DFT results

Calculations on the Si–Si complex (SiC–SiC) in 4H-carborundum in P6₃mc (4H polytype, charge +1, spin 1/2, on the hexagonal site of C and the hexagonal site of C, about Cs symmetry, nucleus: Si with 4 C at 1.85 to 1.90 Å, 3.72 Å from the atom with the most spin, mean of 2 alike) with r2SCAN on HSE06 geometries (remark: the isotropic part lacks core polarization) yield a ²⁹Si isotropic hf coupling (Axx + Ayy + Azz)/3 of -5.76 MHz and an axial spin-dipolar term b of the ²⁹Si A-tensor (A∥ = a_iso + 2b) of -1.01 MHz.